Ta2AuAl [I4/mmm, #139] | r²SCAN+SOC | DOS near EF (about ±0.2 eV) 0.496 states/eV per atom | Fermi-surface average of vF 5.045 10⁵ m/s